1. La5Ru2Zn intermetallic (#69), Ba_La (3-fold site), 1-in-20 replacement: MS-PBEl (remark: doubtful: it includes the strain energy of another functional's geometry) substitution energy 0.8 eV